Calculated properties

Compound; Symmetry; Case; Theory; Remark; Surface energy [J/m²]
ScPtSn; F-43m; (110) surface, 9.0 Å film; PET-OMat-S (machine-learned potential); -; 1.10
Ga6P5Sb (010); Cm; film thickness 11.7 Å; PBEsol; -; 0.91
Pt2Rh2Ti3 (001); C2/m; film thickness 12.6 Å; HSE06; doubtful: it includes the strain energy of another functional's geometry; 2.07
AuBa2O4 (001); I4/mmm; film thickness 6.4 Å; optPBE-vdW; doubtful: it includes the strain energy of another functional's geometry; 0.62
Al2PtBa (11-20); R3m; film thickness 10.9 Å; rev-vdW-DF2; doubtful: it includes the strain energy of another functional's geometry; 0.96
AlIn4N5 (010); Cm; film thickness 3.4 Å; PET-MAD-S 1.6 (machine-learned potential); -; 1.30
Ni2PtMo (100); I4/mmm; film thickness 9.3 Å; LDA; doubtful: it includes the strain energy of another functional's geometry; 2.90
Ag2PdF4; P21/c; (010) surface, 4.4 Å film; LDA; doubtful: it includes the strain energy of another functional's geometry; 0.47
NaCl-type tin selenide (110); -; film thickness 10.5 Å; MACE-MPA-0 (machine-learned potential); -; 0.30
Fe5Rh; C2/m; (100) surface, 8.6 Å film; PBEsol; -; 2.85
GaNiTi4N2 (11-20); P-6m2; film thickness 5.9 Å; PBEsol; -; 2.23
Hf2O; Pnnm; (010) surface, 8.5 Å film; r2SCAN+D3(BJ); -; 3.09